Simulation summary

r²SCAN gives the Mössbauer hyperfine parameters of 121Sb in Mg14 Mn1 Sb1 in P6̄m2 an isomeric shift of Sb referred to InSb of -0.94 mm/s.

r²SCAN shifted to the HSE06 gap predicts that Ir1 O7 Sm3 in Pm has a n_∞ of 2.36, an optical permittivity ε_opt of 5.55, an index of refraction at 589 nm of 2.43, an optical anisotropy Δn in the long-wavelength limit of 0.149, a 589 nm birefringence of 0.238 and an absorption threshold for vertical transitions at α = 1 μm⁻¹ of 1.58 eV.

r²SCAN gives Ga3 Mn1 Pt4 Y2 in P4̄m2 a Fermi-level DOS projected onto Y 4d orbitals (per eV per Y atom) of 0.78, a Fermi-level DOS projected onto Mn 3d orbitals (per eV per Mn atom) of 0.57, a Fermi-level DOS projected onto Pt 5d orbitals (per eV per Pt atom) of 0.19, a Fermi-level DOS projected onto Ga 4s orbitals (per eV per Ga atom) of 0.046 and a Fermi-level DOS projected onto Ga 4p orbitals (per eV per Ga atom) of 0.39.

r²SCAN predicts that Cr2 H6 K1 O14 Sc3 in R3̄m has an O 2p orbital occupancy per atom of 4.8, an O 2p-band center vs. VBM (occupied states) of -2.04 eV, a H 1s orbital occupancy per atom of 0.3 and a H 1s-band center vs. VBM (occupied states) of -4.88 eV.

r²SCAN gives As2 Au1 Pd1 Sr2 in P6̄m2 a shortest Au–As distance of 2.53 Å, a shortest Pd–As distance of 2.53 Å and a shortest Sr–Pd distance of 3.30 Å.

r²SCAN predicts that Ca1 Ga2 S2 Se2 in Cccm has an E_form of -1.22 eV atom⁻¹.

r²SCAN predicts that Au2 Ir1 Mg5 in Pbam has a Bader volume averaged over Mg sites of 6.0 Å^3, a Bader volume averaged over Ir sites of 39.2 Å^3 and a Bader volume averaged over Au sites of 34.8 Å^3.

r²SCAN gives Ca5In2Si2 in Cmce a Bader volume averaged over Ca sites of 15.8 Å^3, a Bader volume averaged over In sites of 49.4 Å^3 and a Bader volume averaged over Si sites of 37.6 Å^3.

r²SCAN gives Sc1 Y5 in Amm2 an atomic volume of 32.2 Å³/atom.

r²SCAN predicts that Cu3 Ga1 Y2 in Imm2 has an E_form of -0.34 eV atom⁻¹.

r²SCAN+rVV10 predicts that Au2 Ba1 Bi1 Sn1 in P2₁/m has an E_form of -0.62 eV atom⁻¹.

r²SCAN shifted to the HSE06 gap gives Cu2 O7 P1 V1 in Cm a RI at 589 nm (vibration direction 17° from a) of 1.85, a n (λ = 589 nm, E at 39° to c) of 2.11 and a b-axis refractive index at 589 nm of 2.14.

r²SCAN gives LaRh in P63/mmc an interband ε_2 at 3 eV of 19 and an interband ε_2 at 5 eV of 8.0.

r²SCAN predicts that Ni3 Th7 in P6₃mc has an average partial charge on thorium by Bader partitioning of 0.68 e and an average partial charge on nickel by Bader partitioning of -1.59 e.

r²SCAN predicts that Ag5 Ca1 in F4̄3m has an interband ε_2 at 0.5 eV of 44, an interband ε_2 at 0.75 eV of 47, an interband ε_2 at 1 eV of 46, an interband ε_2 at 1.25 eV of 25, an interband ε_2 at 1.5 eV of 14 and an interband ε_2 at 2 eV of 7.2.

r²SCAN predicts that Ga1 Rh1 Y1 in Pnma has a Ga 4p orbital occupancy per atom of 2.2 and an E_F-referenced center of mass of the occupied Ga 4p partial DOS of -2.60 eV.

r²SCAN+rVV10 gives TlNdTe2 in R-3m a valence-band hole effective mass within the ab plane of 0.24 mₑ and a hole effective mass along the c axis of 0.19 mₑ.

r²SCAN gives La2MgAlN in P4/mmm an average partial charge on lanthanum by Bader partitioning of 1.34 e, an average partial charge on magnesium by Bader partitioning of 1.44 e, an average partial charge on aluminum by Bader partitioning of -2.03 e and an average partial charge on nitrogen by Bader partitioning of -2.09 e.

r²SCAN+rVV10 gives As4 Ga2 Mg1 Sn1 in I4̄2m a splitting of the top two valence bands of 0.00 eV.

r²SCAN predicts that Ga1 Sn1 Y1 in P3m1 has an ω_p of 1.52 eV, a square root of the mean-square Fermi velocity of 7.01 ×10⁵ m/s, a product of electrical resistivity ρ and carrier mean free path λ of 155 ×10⁻¹⁶ Ω m², a lowest plasma frequency ω_p of 1.50 eV, a max. plasma freq. of 1.58 eV and a product of resistivity and electron mean free path along the most favourable axis of 148 ×10⁻¹⁶ Ω m².

r²SCAN predicts that Hf1 S8 Sc3 Tl3 in R3̄m has a Tl 6s orbital occupancy per atom of 1.9, a Tl 6s-band center vs. VBM (occupied states) of -4.71 eV, a Tl 6p orbital occupancy per atom of 0.9, a Sc 3d orbital occupancy per atom of 1.6, a Hf 5d orbital occupancy per atom of 2.5 and a S 3p orbital occupancy per atom of 4.7.

r²SCAN gives Br1 I2 Li6 N1 in I4/m an energy above the convex hull of 10 meV/atom, an E_coh per atom of 2.90 eV atom⁻¹, a ρ_calc of 3.27 g/cm3 and a formation energy with SOC of -1.085 eV atom⁻¹.

r²SCAN gives Ge3 Ir4 Sr2 Zr1 in P4̄m2 a main component V_zz of the EFG tensor at Sr of 1.78 ×10²¹ V/m², a quadrupole asymmetry parameter for strontium of 0.26, a Sr quadrupolar coupling magnitude of 13.1 MHz, a highest pure quadrupole resonance frequency of strontium of 2.17 MHz, a main component V_zz of the EFG tensor at Zr of 3.02 ×10²¹ V/m² and a quadrupole asymmetry parameter for zirconium of 0.00.

r²SCAN predicts that Pd2AuZn3 in P4/mmm has a real part of the dielectric constant at a wavelength of 633 nm of -12 and an imaginary permittivity ε″ at 633 nm of 5.3.